* monoclinic CoMnPN₃ (space group Cc): r2SCAN+rVV10 maximum local magnetic moment 3.53 μ_B, magnetization 0.00 T, energetic preference for ferromagnetism over the lowest-lying alternative ordering -326 meV per magnetic atom
* Rb2NaRuBr6 (space group P-3m1): DFT (r2SCAN) maximum local magnetic moment 0.80 μ_B, magnetization 0.00 T, energetic preference for ferromagnetism over the lowest-lying alternative ordering 0.0 meV per magnetic atom
* orthorhombic Li₃Rh₂ (space group Pnma): r2SCAN+rVV10 (remark: the magnetic order is undecided) maximum local magnetic moment 0.53 μ_B, magnetization 0.00 T, magnitude of the spin polarization at the Fermi level 0.0 %, energetic preference for ferromagnetism over the lowest-lying alternative ordering -2 meV per magnetic atom
* tetragonal KCa₂Sb₂ (space group I4/mmm): DFT (r2SCAN) maximum local magnetic moment 0.13 μ_B, magnetization 0.00 T, energetic preference for ferromagnetism over the lowest-lying alternative ordering -12 meV per magnetic atom
* orthorhombic YCrSe₃ (space group Pnma): DFT (r2SCAN) maximum local magnetic moment 2.91 μ_B, magnetization 0.32 T, energetic preference for ferromagnetism over the lowest-lying alternative ordering 8 meV per magnetic atom
* monoclinic Ti₃CoAl₈ (space group C2/m): DFT-PBE maximum local magnetic moment 0.46 μ_B, magnetization 0.00 T, magnitude of the spin polarization at the Fermi level 0.0 %, energetic preference for ferromagnetism over the lowest-lying alternative ordering -4 meV per magnetic atom
* CuCr2S4 (space group P21/m): DFT-PBE maximum local magnetic moment 2.49 μ_B, magnetization 0.50 T, magnitude of the spin polarization at the Fermi level 97 %, energetic preference for ferromagnetism over the lowest-lying alternative ordering 19 meV per magnetic atom [lab value: CuCr2S4 (spinel, Fd-3m): saturation moment per atom = 0.71 μB]
* orthorhombic FeSb₂O₆ (space group Immm): r2SCAN+U (remark: the magnetic order is undecided) maximum local magnetic moment 3.47 μ_B, magnetization 0.00 T, energetic preference for ferromagnetism over the lowest-lying alternative ordering -1 meV per magnetic atom